We ran r²SCAN on an O vacancy near the interface of amorphous HfO2 on amorphous InGa3Zn2O8 (6.3 Å into the amorphous InGa3Zn2O8 from interface 1, at a site bonded to 2 Ga + 1 In) (remark: one site in one model; one charge is only metastable; the glass itself may hold the carrier; a nearby site is lower; a lower state of another sort isn't counted; a lower structure may be missing; the same calculation in HSE06 missed its lab check) and found that its E(+2/+1) − EV, with EV of amorphous InGa3Zn2O8 is 1.79 eV.